Calculated properties

At the PBEsol on r2SCAN+rVV10 geometries level, a substrate-free Hf0.5Zr0.5O2 film with a thickness of 8 cation layers, cut parallel to the (011) plane of the polar Pca21 crystal (polarization along the c axis, alternating Hf/Zr layers, per 37 Å² surface cell: 2 adsorbed H2O per side, 1 H⁺ moved from the positive to the negative side) (remark: not checked against measurements; rough, as the bare film leaves this phase) shows a reaction energy ΔE_rxn for H2O uptake (per cell, bare-film reference, negative if downhill) of -4.896 eV. According to one-shot HSE06 on r2SCAN+rVV10 orbitals and geometries, a free-standing (100) film of 8 cation layers cut from tetragonal (P42/nmc) HfO2 (indexed on a 3.6 × 3.6 × 5.2 Å cell, with 4 H2O taken up on each face per 37 Å² cell) (remark: the same calculation in r2SCAN+rVV10 missed its lab check; it may have no barrier to the lower form; rough, as the bare film leaves this phase; only metastable) has a ΔE per adsorbed H2O with respect to the clean film (negative when adsorption is favored) of -0.902 eV. At the LDA on r2SCAN+rVV10 geometries level, a substrate-free ZrO2 film with a thickness of 3 cation layers, cut parallel to the (111) plane of the polar Pca21 crystal (polarization along c, H2O adsorbed on both sides, 4 per side per 46 Å² surface cell) (remark: the same calculation in r2SCAN+rVV10 missed its lab check; includes the effect of the field from its faces' net charge) shows a ΔE per adsorbed H2O with respect to the clean film (negative when adsorption is favored) of -1.514 eV.